First-principles data

Compound  System  Method  Remark  Result
hydroxylated wurtzite ZnO(10-10), with 3.0 terminal OH, 3.0 bridging OH and 3.0 H2O per nm²  C atom (in C2H5S; bonded to 3 H and C) of reacted EtSH (split into C2H5S (on Zn) and H2O (with OH from the slab, with no bond to the surface)), coverage 0.75 per nm²  r2SCAN ΔSCF on r2SCAN+rVV10 geometries  its lab check passed, but had no case like this; other products may be lower  core-level C 1s binding energy (from the vacuum level of the adsorbate-free surface, calibrated to one measured line) 289.26 eV
transfer of one H atom from adsorbed Cp to the Al-terminated Ni2Al3(10-11) surface to leave adsorbed cyclo[CCHCHCHCH]  -  optB88-vdW//rev-vdW-DF2  the same calculation in rev-vdW-DF2 missed its lab check; a much lower path may exist  activation barrier from the adsorbed reactant 1.61 eV